First-principles data

crystal, case, theory, remark, "core-level C 1s binding-energy shift (relative to C bonded to 2 H, N and C in gaseous HNEt2) [eV]"
α-cristobalite SiO₂ (101) with silanol number αOH = 4.9 nm⁻² (single silanols), "C atom (in C4H12N, which has no bond to the surface; bonded to 2 H, N and C; one of 2 alike) of reacted HNEt2 (turned into C4H12N (with H from the slab, with no bond to the surface)), surface coverage 0.61 nm⁻²", PBEsol ΔSCF on r²SCAN+rVV10 geometries, not checked against measurements; other products may be lower, 0.69